## SrGa2S4 (space group Cccm)
r2SCAN results
density: 3.53 g/cm3
E_hull (compound itself excluded from the hull): 14 meV/atom
cohesive energy: 4.12 eV/atom

## Sc3Hf2N4 (space group P-3m1)
rev-vdW-DF2 results
density: 7.86 g/cm3
E_hull (compound itself excluded from the hull): 59 meV/atom
density of states at the Fermi level: 0.48 per eV per atom

## Ca2MnWO6 (space group P21/c)
r2SCAN+U results
density: 5.72 g/cm3
E_hull (compound itself excluded from the hull): -17 meV/atom

## Bi2MnScO6 (space group P-1)
r2SCAN results
density: 8.11 g/cm3
E_hull (compound itself excluded from the hull): 62 meV/atom
cohesive energy: 4.96 eV/atom

## ditungsten boride (W2B) (space group I4/mcm)
r2SCAN results
density: 17.09 g/cm3
E_hull (compound itself excluded from the hull): -13 meV/atom
cohesive energy: 7.64 eV/atom
density of states at the Fermi level: 0.54 per eV per atom
measured: density = 17.09 g/cm³

## β-vanadium pentoxide (space group P21/m)
r2SCAN+rVV10 results
density: 3.87 g/cm3
E_hull (compound itself excluded from the hull): 16 meV/atom
cohesive energy: 5.94 eV/atom
measured: V2O5 (Pmmn): density = 3.357 g/cm³, cohesive energy = 5.6292 eV per atom (0 K)

## Ti5Ga3O (space group P63/mcm)
r2SCAN results
density: 5.94 g/cm3
E_hull (compound itself excluded from the hull): -16 meV/atom
cohesive energy: 4.93 eV/atom
density of states at the Fermi level: 0.52 per eV per atom

## IrSbS (space group Pca21)
rev-vdW-DF2 results
density: 10.21 g/cm3
E_hull (compound itself excluded from the hull): -95 meV/atom
measured: IrSbS (tolovkite, P213): density = 10.5 g/cm³ (calculated from X-ray cell)

## AgAl8 (space group I4/mmm)
r2SCAN results
density: 3.70 g/cm3
E_hull (compound itself excluded from the hull): 35 meV/atom
cohesive energy: 3.49 eV/atom
density of states at the Fermi level: 0.32 per eV per atom

## ternary skutterudite Ge3Ir2S3 (space group R-3)
r2SCAN+rVV10 results
density: 8.09 g/cm3
E_hull (compound itself excluded from the hull): -100 meV/atom
cohesive energy: 5.17 eV/atom
measured: IrGe1.5S1.5 (alloy, skutterudite-type): density = 8.12 g/cm³ (298 K, X-ray diffraction)

## Ca2ScO3 (space group P-3m1)
vdW-DF-cx results
density: 3.85 g/cm3
E_hull (compound itself excluded from the hull): 35 meV/atom
density of states at the Fermi level: 0.21 per eV per atom

## CdAlSbSe (space group R3m)
r2SCAN+rVV10 results
density: 4.93 g/cm3
E_hull (compound itself excluded from the hull): -15 meV/atom
cohesive energy: 3.16 eV/atom

## LiGaTeS (space group Pna21)
r2SCAN results
density: 3.94 g/cm3
E_hull (compound itself excluded from the hull): 19 meV/atom
cohesive energy: 3.36 eV/atom

## Cs4V2O7 (space group C2/m)
r2SCAN+rVV10 results
density: 4.49 g/cm3
E_hull (compound itself excluded from the hull): -13 meV/atom
cohesive energy: 5.04 eV/atom

## beta-BiFeO3 (space group Pnma)
r2SCAN+U results
density: 8.64 g/cm3
E_hull (compound itself excluded from the hull): 23 meV/atom
measured: BiFeO3 (rhombohedral R3c): density = 8.33 g/cm³ (powder, X-ray density, XRD Rietveld)

## ScInTe3 (space group R3c)
r2SCAN+rVV10 results
density: 5.76 g/cm3
E_hull (compound itself excluded from the hull): 76 meV/atom
cohesive energy: 3.73 eV/atom

## L12 YAl3 (space group Pm-3m)
r2SCAN results
density: 3.69 g/cm3
E_hull (compound itself excluded from the hull): 29 meV/atom
cohesive energy: 4.16 eV/atom
density of states at the Fermi level: 0.27 per eV per atom
measured: YAl3 (hexagonal, high-temperature): density = 3.6 g/cm³

## BiS2 (space group C2/m)
rev-vdW-DF2 results
density: 6.30 g/cm3
E_hull (compound itself excluded from the hull): 5 meV/atom

## Sr4HfTi3O12 (space group Cmmm)
r2SCAN+rVV10 results
density: 5.81 g/cm3
E_hull (compound itself excluded from the hull): 23 meV/atom
cohesive energy: 6.72 eV/atom

## FeCoNi3 (space group Cmcm)
OFR2 results
density: 9.10 g/cm3
density of states at the Fermi level: 0.73 per eV per atom

## Ba2Ge (space group Pnma)
r2SCAN results
density: 4.92 g/cm3
E_hull (compound itself excluded from the hull): -66 meV/atom
cohesive energy: 3.29 eV/atom

## V2Mn3Ga (space group P-3m1)
r2SCAN results
density: 6.89 g/cm3
E_hull (compound itself excluded from the hull): -13 meV/atom
cohesive energy: 3.94 eV/atom
density of states at the Fermi level: 0.50 per eV per atom

## Li3ZnAl2 (space group I41/amd)
r2SCAN results
density: 2.57 g/cm3
E_hull (compound itself excluded from the hull): -4 meV/atom
cohesive energy: 2.47 eV/atom
density of states at the Fermi level: 0.20 per eV per atom

## magnesium metaborate (MgB2O4) (space group C2/c)
r2SCAN results
density: 3.34 g/cm3
E_hull (compound itself excluded from the hull): 41 meV/atom
cohesive energy: 6.33 eV/atom

## InTaO3 (space group C2/m)
r2SCAN+rVV10 results
density: 6.99 g/cm3
E_hull (compound itself excluded from the hull): 102 meV/atom
cohesive energy: 6.34 eV/atom

## chalcopyrite BeSiAs2
r2SCAN+rVV10 results
density: 4.13 g/cm3
E_hull (compound itself excluded from the hull): -118 meV/atom
cohesive energy: 4.00 eV/atom

## LiMo2O4 (space group Imma)
r2SCAN+U+rVV10 results
density: 5.32 g/cm3
E_hull (compound itself excluded from the hull): 45 meV/atom

## Ni6GaSi (space group P4/mmm)
r2SCAN results
density: 8.70 g/cm3
E_hull (compound itself excluded from the hull): -1 meV/atom
cohesive energy: 4.79 eV/atom
density of states at the Fermi level: 0.63 per eV per atom

## Nb3Te4S2 (space group C2/m)
r2SCAN+rVV10 results
density: 6.35 g/cm3
E_hull (compound itself excluded from the hull): 58 meV/atom
cohesive energy: 4.81 eV/atom
density of states at the Fermi level: 0.30 per eV per atom

## calcium pyroborate (Ca2B2O5) (space group P21/c)
r2SCAN results
density: 2.79 g/cm3
E_hull (compound itself excluded from the hull): -2 meV/atom
cohesive energy: 6.48 eV/atom
measured: density = 2.85 g/cm³

## SmIrSb (space group Pnma)
r2SCAN+rVV10 results
density: 11.87 g/cm3
E_hull (compound itself excluded from the hull): -20 meV/atom
density of states at the Fermi level: 0.46 per eV per atom

## ScTe4 (space group P4/mcc)
r2SCAN+rVV10 results
density: 5.91 g/cm3
E_hull (compound itself excluded from the hull): 67 meV/atom
cohesive energy: 3.50 eV/atom
density of states at the Fermi level: 0.36 per eV per atom